Computed values

VTa9O25 (I-4, tetragonal), substitutional silicon on the vanadium site (Si_V), at the chemical potential limit most favorable to the defect
functional: r²SCAN with HSE06 band edges
remark: further charges may be stable
defect formation energy E^f for a mid-gap Fermi level: 0.35 eV

Ba2Ga6O11 (Pnnm), La on Ba's site, site 4g at 0.39 0.64 0, in the growth that favours it most
functional: r²SCAN with HSE06 band edges
remark: further charges may be stable
defect formation energy E^f for a mid-gap Fermi level: -0.57 eV

Bi3LuO6 (R-3, rhombohedral), bismuth on the lutetium site (BiLu), at (0, 0, 0) on Wyckoff site 3a, growth optimized to form this defect
functional: r²SCAN with HSE06 band edges
remark: further charges may be stable
defect formation energy E^f for a mid-gap Fermi level: 0.47 eV

HfKS2F (P21/m, monoclinic), substitutional nitrogen on the sulfur site (NS), at (0.68, 0.25, 0.97), Wyckoff 2e, for the growth condition that minimizes the defect's E_f
functional: r²SCAN with HSE06 band edges
remark: further charges may be stable
defect formation energy E^f for a mid-gap Fermi level: 1.55 eV

NdSF (P4/nmm), Gd on Nd's site, in the growth that favours it most
functional: r²SCAN with HSE06 band edges
defect formation energy E^f for a mid-gap Fermi level: 0.05 eV

Sr5Ge2N6 (C2/c, monoclinic), substitutional vanadium on the germanium site, in equilibrium with the host's decomposition products
functional: r²SCAN with HSE06 band edges
remark: further charges may be stable
defect formation energy E^f for a mid-gap Fermi level: -0.08 eV

zircon lutetium orthovanadate, substitutional silicon on the vanadium site (Si_V), at the chemical potential limit most favorable to the defect
functional: r²SCAN with HSE06 band edges
remark: further charges may be stable
defect formation energy E^f for a mid-gap Fermi level: 0.74 eV

olivine magnesium orthogermanate, magnesium on the germanium site (MgGe), at the chemical potential limit most favorable to the defect
functional: r²SCAN with HSE06 band edges
remark: further charges may be stable
defect formation energy E^f for a mid-gap Fermi level: 3.56 eV

Zn2SiO4 (I-42d), Co on Zn's site, in the growth that favours it most
functional: r²SCAN with HSE06 band edges
defect formation energy E^f for a mid-gap Fermi level: 0.24 eV

BaV2TeO8 (P21/c), La on Ba's site, in the growth that favours it most
functional: r²SCAN with HSE06 band edges
remark: further charges may be stable
defect formation energy E^f for a mid-gap Fermi level: 0.89 eV

triclinic CaGe2O5, substitutional chlorine on the oxygen site (ClO), Wyckoff position 2i (0.38, 0.23, 0.07), at the chemical potential limit that most favours the defect
functional: r²SCAN with HSE06 band edges
defect formation energy E^f for a mid-gap Fermi level: 1.46 eV

Ba3Sn2O7 (I4/mmm), Ba on Sn's site, in the growth that favours it most
functional: r²SCAN with HSE06 band edges
remark: further charges may be stable
defect formation energy E^f for a mid-gap Fermi level: 4.68 eV

monoclinic lanthanum vanadate, interstitial vanadium, at the chemical potential limit most favorable to the defect
functional: r²SCAN with HSE06 band edges
defect formation energy E^f for a mid-gap Fermi level: 0.33 eV

TiMg6O8 (Fm-3m, cubic), substitutional thulium on the magnesium site (TmMg), at the chemical potential limit most favorable to the defect
functional: r²SCAN with HSE06 band edges
remark: further charges may be stable
defect formation energy E^f for a mid-gap Fermi level: -0.20 eV

Mg2SiO4 (Fd-3m), N on O's site, in the growth that favours it most
functional: r²SCAN with HSE06 band edges
defect formation energy E^f for a mid-gap Fermi level: 2.70 eV

MgCu2SiSeS3 (Cm, monoclinic), substitutional manganese on the magnesium site (MnMg), at the chemical potential limit most favorable to the defect
functional: r²SCAN with HSE06 band edges
defect formation energy E^f for a mid-gap Fermi level: -0.02 eV

Zr3Y4O12 (P-1, triclinic), substitutional hafnium on the yttrium site (HfY), Wyckoff position 2i (0.39, 0.7, 0.87), at the chemical potential limit that most favours the defect
functional: r²SCAN with HSE06 band edges
remark: further charges may be stable
defect formation energy E^f for a mid-gap Fermi level: -1.26 eV

orthorhombic strontium stannate (Pnma, orthorhombic), substitutional aluminum on the tin site (AlSn), at the chemical potential limit most favorable to the defect
functional: r²SCAN with HSE06 band edges
defect formation energy E^f for a mid-gap Fermi level: 1.14 eV

SnCa6O8 (Fm-3m, cubic), substitutional antimony on the tin site (SbSn), at the chemical potential limit most favorable to the defect
functional: r²SCAN with HSE06 band edges
defect formation energy E^f for a mid-gap Fermi level: -1.03 eV

TaCsB2O6 (Pmn21, orthorhombic), interstitial boron (B_i), at the chemical potential limit most favorable to the defect
functional: r²SCAN with HSE06 band edges
remark: further charges may be stable
defect formation energy E^f for a mid-gap Fermi level: -1.03 eV

Al3YN4 (Cm, monoclinic), substitutional oxygen on the nitrogen site (ON), at (0.57, 0, 0.27) on Wyckoff site 2a, growth optimized to form this defect
functional: r²SCAN with HSE06 band edges
remark: further charges may be stable
defect formation energy E^f for a mid-gap Fermi level: -0.66 eV

BaSb2F12 (barium hexafluoroantimonate) (P-1, triclinic), substitutional lanthanum on the barium site (LaBa), at the chemical potential limit most favorable to the defect
functional: r²SCAN+rVV10 with HSE06 band edges
defect formation energy E^f for a mid-gap Fermi level: -0.47 eV

Zn2SnO4 (zinc orthostannate) (Cmmm, orthorhombic), substitutional chlorine on the oxygen site (ClO), Wyckoff site 4g, x = 0.25, y = 0, z = 0, growth conditions minimizing the defect's E_form
functional: r²SCAN with HSE06 band edges
remark: further charges may be stable
defect formation energy E^f for a mid-gap Fermi level: 0.27 eV

MgCd3O4 (Pmmm), V on Mg's site, in the growth that favours it most
functional: r²SCAN with HSE06 band edges
remark: further charges may be stable; Its formation energy is below zero at every Fermi level, so either the crystal takes up this defect in bulk, or a competing phase that would limit it isn't listed
defect formation energy E^f for a mid-gap Fermi level: -2.22 eV